Crystal, System, Theory, Remark, Activation barrier (from the adsorbed state) [eV], Transition-state energy (relative to the separated reactants) [eV], Reverse barrier (from an intermediate) [eV], "Overall barrier (largest rise from any state to a later one, desorption included) [eV]"
α-cristobalite SiO2(101) at a hydroxyl coverage of 4.9 nm⁻² (one OH per silanol Si), "reaction O-W(NtBu)2(NMe2)* + NH3 → O-W(NtBu)2(NH2)* + HNMe2 (co-reactant's ligand exchange; following O-H* + W(NtBu)2(NMe2)2 → O-W(NtBu)2(NMe2)* + HNMe2; the grafted W is bonded to one O of the surface), cell area 1.63 nm²", r2SCAN+rVV10, this method missed its lab check on barriers; a higher saddle may lie on the way, 0.86, 0.15, 0.07, 1.18